DFT results

## wurtzite CdSe
PBEsol results
Debye temperature (elastic): 175.1 K
experiment: Debye temperature 180 K